DFT results

r2SCAN+rVV10//rev-vdW-DF2 predicts that the reaction Rh(acac)(CO)2* → Rh(CO)2* + acac* on Rh(211) precovered with 5.6 CH3 per nm² (1.78 nm² cell, acac: acetylacetonate) (remark: the same calculation in rev-vdW-DF2 missed its lab check on clean surfaces' barriers; the slab's lower magnetic state isn't used) has an activation barrier from the adsorbed reactant of 0.36 eV, an energy of the transition state relative to the gas-phase reactant of -2.61 eV and an energy of the transition state less that on the clean surface, both relative to the gas of 1.82 eV. ωB97M-V/SMD//B3LYP-D4 gives the transformation of HF plus Si(OH)3(SiF3) into SiF4 plus SiH(OH)3 under aqueous conditions (undissociated species, c = 1 mol/L, pure H2O as implicit solvent only) (remark: checked against only a few measurements; the continuum hydrates HF too weakly) a Gibbs energy of reaction at 25 °C of -147.0 kJ/mol and an electronic energy of reaction of -138.2 kJ/mol. r2SCAN+rVV10 predicts that InMe3 adsorbed on bare α-Al2O3(1-102) (molecular adsorption, coverage 0.82 nm⁻²) has a shortest bond from adsorbate In to surface O of 2.16 Å, a shortest bond from adsorbate C to surface Al of 2.13 Å, a largest change in In-C bond length on adsorption of 0.240 Å and a largest change in C-H bond length on adsorption of 0.011 Å. r2SCAN+rVV10 predicts that the reaction Si-N + CH3OH → Si-OCH3 + H-N of one molecule with one Si-N bond in amorphous SiOCN with 11 at.% H (Si40O40N18C10H14 model) (product, representative 1.74 Å bond, attacked Si with 2 O + 2 N neighbours, leaving N with 3 Si neighbours at 107° and 124° to the bond) (remark: the glass is a bond-switching model) has a distance from the attacked Si to the leaving N of 2.87 Å, a distance from the attacked Si to the molecule's O of 1.63 Å, a distance from the molecule's O to the transferred H of 2.19 Å and a distance from the leaving N to the transferred H of 1.01 Å. r²SCAN gives a Zn atom (bonded to 4 O; 3.91 Å from the defect) at interstitial H (charge +1; as a hydroxyl; nearest metals Ga at 2.4 Å, Zn at 2.4 Å, Zn at 2.5 Å, Zn at 2.9 Å and Zn at 3.0 Å) in amorphous ternary oxide containing gallium and zinc in a mole ratio of 1 to 2 (remark: such values missed their lab check; a learned potential made the glass; includes a lasting rearrangement of the glass) a quadrupole coupling C_Q of ⁶⁷Zn of 28.4 MHz and a field-gradient asymmetry η of 0.57. GGA-PBEsol predicts that the band of the bend of CH bonded to two C and Ir (mixed with the skeletal bend at CH bonded to two C and Ir; the 6th highest in wavenumber of 6 such; one mode per cell) at the reacting site after the step Pt(MeCp)Me3 → Pt(MeCp)Me2* + Me* on bare Ir(111) (1.0 nm² cell) (remark: such values missed their lab check in r2SCAN+rVV10; other bonds also changed, which the equation doesn't show; the product may have lower forms) has a harmonic wavenumber of 579 cm-1. r²SCAN gives a defect pair of Ga replacing Mg and an O vacancy in MgO (minimum-energy configuration at every charge state) (remark: not checked against measurements) a lowest principal value of the elastic dipole (positive if it expands the crystal) (charge +1, Fermi level at the valence band top) of -0.9 eV, a middle principal value of the elastic dipole (positive if it expands the crystal) (charge +1, Fermi level at the valence band top) of 2.7 eV and a highest principal value of the elastic dipole (positive if it expands the crystal) (charge +1, Fermi level at the valence band top) of 2.7 eV. HSE06 on r2SCAN geometries predicts that an O atom (bonded to 3 In and 1 Ga; 3.21 Å from the defect) at an O vacancy (charge +2; the missing O was bonded to 3 In; nearest metals In at 2.4 Å, In at 2.6 Å, In at 2.8 Å, In at 2.8 Å and Ga at 2.9 Å) in amorphous ternary oxide containing indium and gallium in a mole ratio of 3 to 1 (remark: such values missed their lab check; a learned potential made the glass) has a quadrupole coupling C_Q of ¹⁷O of -2.32 MHz. harmonic transition-state theory on RPBE//rev-vdW-DF2 predicts that the elementary step Hf(N(CH3)2)(Cp)* → Hf(N(CH3)2)* + (Cp)* on the mixed Hf/N termination of HfN(100) (remark: close to its periodic image, so may depend on the cell's size) has a log10 of the forward rate constant in s⁻¹ (200 °C) of -9.1, a log10 of the forward rate constant in s⁻¹ (300 °C) of -5.2, a log10 of the forward rate constant in s⁻¹ (400 °C) of -2.4 and a log10 of the backward rate constant in s⁻¹ (300 °C, per site at unit coverages) of 7.0. r²SCAN predicts that a Ga atom (bonded to 5 O; 3.38 Å from the defect) at interstitial H (charge -1; as a hydroxyl; nearest metals Ga at 2.3 Å, Ga at 2.7 Å, Ga at 2.7 Å, Ga at 2.7 Å and In at 2.8 Å) in amorphous ternary oxide containing indium and gallium in a mole ratio of 1 to 5 (remark: not checked against measurements; a learned potential made the glass; metals trap two of the electrons, and in HSE06 such forms are almost never as stable as charge +1; includes a lasting rearrangement of the glass; without the cell's charged background, about 0.2 eV higher per unit of positive charge; with the core hole its sign may differ) has an initial-state Ga 1s binding-energy shift (relative to its element's mean in the defect-free film) of -0.19 eV and an initial-state Ga 1s binding-energy shift (relative to the same atom without the defect) of 0.05 eV. transition-state theory on RPBE with r2SCAN+rVV10's prefactor predicts that a single Co adatom on Ta(110) with Pt in a quarter of its top layer (remark: not checked against measurements; the added element's arrangement is assumed; the prefactor is assumed, and may be tenfold off) has a rate per path of exchange with a surface atom (25 °C) of 50 s⁻¹, a rate per path of exchange with a surface atom (100 °C) of 8300 s⁻¹, a rate per path of exchange with a surface atom (250 °C) of 2.8e+06 s⁻¹ and a rate per path of exchange with a surface atom (400 °C) of 7.1e+07 s⁻¹. HSE06 gives Zn on Sb's site in BiSbTe3 (P2/m) (an ordered alloy) a distance from the Zn atom to its nearest neighbour, Te (charge -1) of 2.62 Å and a displacement of the Zn atom from the lattice site (charge -1) of 1.15 Å. RPBE on rescaled r2SCAN geometries gives a free-standing 3.11 nm thick (110) film of CuAl2 (I4/mcm) (29 atomic layers, both faces Al-terminated and cut 1.35 Å above the next Al layer, with 4.9 N atoms/nm² adsorbed in an ordered layer on the top face, 300 K, current along [001]) (remark: not checked against measurements) a ballistic conductance per width (Fermi level shifted by -0.2 eV) of 26.2 G₀/nm, a ballistic conductance per width (Fermi level shifted by -0.1 eV) of 25.8 G₀/nm, a ballistic conductance per width (Fermi level shifted by +0.1 eV) of 25.8 G₀/nm and a ballistic conductance per width (Fermi level shifted by +0.2 eV) of 26.1 G₀/nm. r2SCAN+rVV10 gives a surface C atom (bonded to 3 H, and to C of the adsorbate; 0.1 Å above the adsorbate-free surface's top heavy atom) beside reacted CF3COOH (turned into C3H4F3O2 (with CH3 from the slab, on Si)) on a-SiO2 with 2.1 OSiMe3/nm² and 2.1 OH/nm² (areal coverage of 0.69 per square nanometer) (remark: one small patch, and a learned potential made the glass; the surface is metastable, as it has a lower form; other products may be lower) a bond length C-H of 1.09 Å and a bond length C-C (to the adsorbate) of 1.52 Å. LAK on r2SCAN geometries gives Zn2SnO4 (P4122) with H on 6.25% of the O sites (3.1×10²¹ cm⁻³) (periodic array of neutral dopants, site beside 3 Zn and 1 Sn, at the undoped r2SCAN lattice, site symmetry 1, no spin-orbit coupling) (remark: not checked against measurements; its carriers are neither clearly free nor bound) a computed change in the band gap on doping (between the host-like band edges) of 0.467 eV. rev-vdW-DF2 with HSE06 band edges predicts that Ga replacing Zn in MgZn7Se8 (F-43m, No. 216) (ordered-alloy host, defect on the 24g position with 4 Se neighbours (mean distance 2.46 Å), pure elements as chemical-potential references, Δμ = 0) (remark: not checked against measurements) has a formation energy with Fermi level in mid gap of 0.33 eV and a most stable charge with Fermi level in mid gap of 1 e. PBEsol on rescaled r2SCAN geometries predicts that an unsupported (0001) film with a thickness of 2 nm, made of Cu2Al3 (P-3m1, No. 164) (20 atomic planes, both surfaces ending in Al 0.95 Å above the adjacent Cu plane as cut) (remark: run without spin, though it may be magnetic) has a density of states at the Fermi level of 0.310 states/(eV atom). B2GP-PLYP-D3(BJ)//ωB97X-D3(BJ) predicts that the gas-phase dissociative electron attachment e⁻ + Co(CO)2(NO)(thf) → Co(CO)2(NO)⁻ + THF (thf: tetrahydrofuran) (remark: not checked against measurements) has a thermochemical threshold energy at 0 K of -0.84 eV. RPBE on r2SCAN geometries gives Sb in solid solution in Mo3Si (Pm-3n, No. 223) (Δμi ≤ 0 and vacancy E_f ≥ 0 as the only bounds on the rich limits, no limits from other compounds) (remark: the same calculation in r2SCAN missed its lab check; this route is in doubt) an equilibrium activation energy of diffusion by Mo vacancies, from its most stable site (Mo-rich) of 6.04 eV and an equilibrium activation energy of diffusion by Mo vacancies, from its most stable site (Si-rich) of 4.00 eV. HSE06 gives W replacing Hf in HfO2 (Pca21, No. 29) (charge -3, spin 1/2, about C1 symmetry, nucleus: Hf with 7 O at 2.06 to 2.20 Å, 3.48 Å from the atom with the most spin) (remark: hardly checked against measurements for such a metal; the electron may be partly the host's own; the isotropic part lacks core polarization) a principal ¹⁷⁷Hf hyperfine value (smallest in size) of 11.7 MHz, a principal ¹⁷⁷Hf hyperfine value (middle in size) of 12.2 MHz and a principal ¹⁷⁷Hf hyperfine value (largest in size) of 13.1 MHz. ωB97M-V//ωB97X-D3(BJ) predicts that the gas-phase ion-pair formation e⁻ + GaMe2(hmds) → GaMe(hmds)⁺ + CH3⁻ + e⁻ (hmds: bis(trimethylsilyl)amido) (remark: not checked against measurements) has a thermochemical threshold energy at 0 K of 8.63 eV. ωB97M-V//ωB97X-D3(BJ) gives the gas-phase dissociation Cr(CO)5(OH2) → Cr(CO)5 + H2O (remark: not checked against measurements) a bond dissociation energy at 0 K of 0.72 eV. r2SCAN with semicore states gives an O atom (bonded to 2 In and 2 Zn at 1.95 to 2.29 Å) in amorphous ternary oxide containing indium and zinc in a mole ratio of 2 to 1 (quenched structure 4, no defects) (remark: such values missed their lab check; a learned potential made the glass) a quadrupole coupling C_Q of ¹⁷O of 1.51 MHz. r2SCAN-D4/SMD//B3LYP-D4 predicts that the water-phase oxidation of Si-H in the SiGe model cluster Si(GeH3)3-H by H2O2 with HCl (3 extra waters included explicitly, relative to the preassociated etchant at 1 M, single-step oxidation path) (remark: this method missed its lab check) has a Gibbs energy of the reactant complex relative to the separated reactants (25 °C) of 28.9 kJ/mol, a Gibbs energy of the transition state relative to the separated reactants (Si-O forms, H-O forms, Si-H breaks, O-O breaks and H transfer, 25 °C) of 83.6 kJ/mol and a Gibbs energy of the product complex relative to the separated reactants (25 °C) of -393.4 kJ/mol.